Simulation summary

γ-TiAl(110) slab with one P-for-Al substitution 5.5 Å from its Al-terminated surface, planes indexed using the cell with four atoms
functional: r2SCAN+rVV10 on rescaled rev-vdW-DF2 geometries
remark: the same calculation in rev-vdW-DF2 missed its lab check on pure metals; the slab may have a lower magnetic state
substitution energy (P taken from gaseous PH3 minus 3/2 H2, Al returned to solid Al): -0.63 eV

gaseous CH2, name: methylene
functional: CCSD(T)//ωB97X-D3(BJ)
adiabatic ionization energy: 10.34 eV
adiabatic electron affinity: 0.63 eV

monoclinic ZrO2, substitutional C impurity at the O site next to a substitutional Si impurity at the Zr site, charge +4, at a 3-fold site of O, C1 symmetry, local vibrational mode: the 2nd highest of 3, mainly a stretch of O-C
functional: PBEsol at r2SCAN's lattice
remark: its lab check passed, but had no case like this
harmonic wavenumber: 1343 cm-1

Zn–O scission by OH⁻(aq) in a cluster model of In, Ga, Zn or Sn oxide such as IGZO or ITO (Zn(OH)(H2O)2–OIn(OH)2(H2O)), hydrolytic pathway, 1 M etchant, 3 added explicit waters
functional: LC-ωPBE-D3(BJ)/SMD//B3LYP-D4
remark: this method missed its lab check; the metal has fewer neighbors than in many solids, so may react far more easily than its film; the metal may hold too few waters; ωB97M-V's barriers on metals are below measured ones; forms with a further bridge, which can be much lower, were left out
Gibbs energy barrier at 25 °C (largest rise from the reactants or any minimum reached first): 48.7 kJ/mol
log10 of the Eyring rate per bond in s⁻¹ (25 °C, 1 mol/L of etchant): 4.3